r2SCAN meta-GGA predicts that SmMg2Cu in Cmcm has an enthalpy of formation of -0.17 eV atom⁻¹.
r²SCAN+rVV10 predicts that ClRhTe in R3m, #160 has an enthalpy of formation of -0.70 eV atom⁻¹.
r²SCAN+U gives MnNaO2 in Cm, #8 an enthalpy of formation of -2.00 eV atom⁻¹.
r2SCAN meta-GGA predicts that AsIn2Pt8 in P4/mmm, #123 has an enthalpy of formation of -0.42 eV atom⁻¹.